Simulation summary

With DFT-HSE06, we obtain for rhombohedral Cd3SeTe3Zn in R3m, rhombohedral (-2.25% biaxial strain in the (10-10) plane) (remark: without LO-TO splitting) an ω_max(Γ) of 220 1/cm.
With DFT-r2SCAN, we obtain for K2TeO4 in I4/mmm an effective mass of electrons of 0.65 m0.
Calculations on tetragonal AlF5Na2 in P4/mmm, tetragonal with sX-LDA (remark: doubtful) yield a mh* (harmonic average over directions) of 2.771 m0.
Calculations on rhombohedral CsLuSeTe in R3m, rhombohedral with DFT-r2SCAN (remark: without LO-TO splitting) yield an ω_max(Γ) of 160 1/cm.